the study of adsorption in HSE06 (starting from r2SCAN+rVV10's structures) gives an InTiSeBr5(001) slab (P2/m) a HSE06-calculated hydrogen adsorption energy ΔE_H of -0.02 eV.